DFT results

[phonons at Γ and the response to a field (r2SCAN)] Zn11SiSb10 [P1], temperature: 600, bands: hse06, carriers: holes, doping: 19: static dielectric constant used in AMSET = 32.6, effective POP energy = 14 meV
[r2SCAN+rVV10] KIn2Sb2 [R-3m], (10-11) surface: workfunction = 3.87 eV
[r2SCAN] NbMoCH [I-4m2, #119]: ΔEf = -0.30 eV per atom
[Boltzmann equation in PET-MAD, on a structure that the potential relaxed and DFT didn't, with Al's mass set to 69.7] Ga3AlN4 [I-42m], temperature: 300, mass of: Al, mass: 69.7: off-diagonal share of the phonon thermal conductivity at 300 K (BTE, machine-learned force field, mass of one atomic species changed) = 0.20 %, proportion of heat-carrying phonon scattering due to 4-phonon interactions at 300 K (Peierls-Boltzmann equation, machine-learning force field, one element assigned a different mass) = 6.0 %, mean free path Λ50 at which the normalized cumulative κ_lat reaches 0.5 (BTE with an ML potential, one element's mass modified, T = 300 K) = 256.6 nm, phonon BTE thermal conductivity in the a direction at 300 K from an ML potential with a modified mass for one atomic species = 191.66 W/(m K), lattice thermal conductivity along the b axis at 300 K from the Boltzmann transport equation using a machine-learning potential with the atomic mass of one element changed = 191.66 W/(m K), c-axis κL at 300 K (MLIP, phonon BTE, one element's mass modified) = 174.80 W/(m K)